Simulation summary

compound & symmetry & system & functional & result \\
\hline
Hf2TaAu & P4/mmm & (110) surface, 4.7 Å film & GGA-PBEsol & mean density of states in a window of roughly ±0.2 eV centred on E$_F$ 1.399 states/eV per atom \\
SrCaGe(10$\bar{1}$0) & P$\bar{6}$2m, hexagonal & 20.8 Å thick & r2SCAN+D3(BJ) & calculated electronic band gap 0.00 eV \\